Calculated properties

| Compound | Space group | Theory | Result |
|---|---|---|---|
| TlTh2H4 | #140 | DFT (r2SCAN) | electronic DOS at the Fermi energy 0.19 per eV per atom |
| C16H16N2O4S | #4 | r2SCAN+rVV10 | computed smallest direct gap 2.06 eV |
| C14H14Mn2N2O16P2 | P-1 | r2SCAN+rVV10 | shortest H–O bond length 1.00 Å; shortest N–H bond length 1.07 Å; shortest H–C bond length 1.08 Å; shortest C–O bond length 1.24 Å; distance between nearest carbon atoms 1.38 Å; shortest P–O bond length 1.52 Å |
| EuMoP2O8 | #2 | r2SCAN+U | electric field gradient (EFG) Vzz at molybdenum nuclei 9.36 ×10²¹ V/m²; EFG asymmetry (Mo) 0.44; Mo quadrupolar coupling magnitude 4.98 MHz; highest-frequency Mo NQR line 1.44 MHz |
| Sn3Sc7N2 | #139 | DFT (r2SCAN) | mean atomic volume 19.3 Å³/atom |
| KGeH | #11 | r2SCAN with spin–orbit coupling | spin splitting of the valence band 0.00 meV; k-linear spin-splitting coefficient of the valence band 0.00 eV Å; spin splitting ΔCB 0.00 meV; spin-splitting parameter α of the conduction band 0.00 eV Å |
| Nb3Cs2O5Cl7 | #15 | r2SCAN+rVV10 | electric field gradient (EFG) Vzz at cesium nuclei -3.98 ×10²¹ V/m²; EFG asymmetry (Cs) 0.95; Cs quadrupolar coupling magnitude 0.330 MHz; highest-frequency Cs NQR line 0.064 MHz |
| PtCu5 | Cm | DFT (r2SCAN) | mean imaginary part of the interband dielectric function from 800 to 2500 nm 28 |
| Ni20Sc3P6 | #225 | DFT (r2SCAN) | PDOS(EF) of scandium 3d orbitals per eV per atom of Sc 0.34; PDOS(EF) of nickel 3d orbitals per eV per atom of Ni 0.39; PDOS(EF) of phosphorus 3p orbitals per eV per atom of P 0.19 |
| ordered Sr0.5Ca0.5S | #129 | r2SCAN+rVV10 | dE_g/dP -39.4 meV/GPa; computed volume deformation potential of the band gap aV 2.28 eV; computed volume deformation potential of the minimum direct band gap 2.28 eV; bulk modulus 58.0 GPa |
| NbAgTeO6 | #163 | DFT (r2SCAN) | energy spacing of the two uppermost valence bands 0.06 eV |
| GaBa3O5 | #140 | DFT (r2SCAN) | occupation n_5p per Ba atom 5.9; normalized first moment of the occupied Ba 5p projected density of states about EF -10.53 eV; occupation n_4s per Ga atom 0.5; normalized first moment of the occupied Ga 4s projected density of states about EF -4.40 eV; occupation n_4p per Ga atom 0.8; normalized first moment of the occupied Ga 4p projected density of states about EF -2.36 eV |